| formula | case | method | remark | lower bound on log10 of the ratio of uptake rates, Cu(111) to SiOCH, at 250 °C | lower bound on log10 of the ratio of uptake rates, Cu(111) to SiOCH, at 400 °C | lower bound on log10 of the ratio of uptake rates, Cu(111) to SiOCH, at 550 °C | upper end of the range of log10(rate on Cu(111) / rate on SiOCH) for uptake at 250 °C | upper end of the range of log10(rate on Cu(111) / rate on SiOCH) for uptake at 400 °C | upper end of the range of log10(rate on Cu(111) / rate on SiOCH) for uptake at 550 °C |
|---|---|---|---|---|---|---|---|---|---|
| uncovered Cu(111) compared with a SiOCH surrogate, methylated amorphous SiO2 carrying 2.8 Si-bound CH3 and 1.4 OH per nm² | initial uptake of TiBr4 after the inhibitor (dimethylamino)trimethylsilane (100 Pa; a layer with a one-molecule gap in each cell wherever it stays, which leaves SiOCH with none), precursor at 10 Pa | transition-state theory on optB88-vdW//r2SCAN+rVV10 (no better than guessing on published processes) | r2SCAN+rVV10 missed its lab check on sticking probabilities; first steps on ideal surfaces, not a film's selectivity; one patch of a glass that a learned potential made; the limits are for a further step that takes 1 s or no time; the slab may have a lower form; this approach missed its lab check on selectivity; uptake on Cu(111) is rough | -1.3 | -3.6 | -5.1 | 2.7 | 3.1 | 3.3 |